Computed values

Formula	Case	Functional	Remark	avg. ICOHP(C–C) of intact backbonds before modification (lifted surface C bound to 2 added H) [eV]	avg. ICOHP, intact back bonds to C (modified surface, lifted surface C bonded to 2 added H) [eV]
diamond(111), with one H on each top C atom, after adsorbing 13.7 H per nm²	0.88 nm² surface cell	r2SCAN+rVV10	a rebuilt layer, which a real surface needn't reach; from a provisional projection	-10.78	-10.86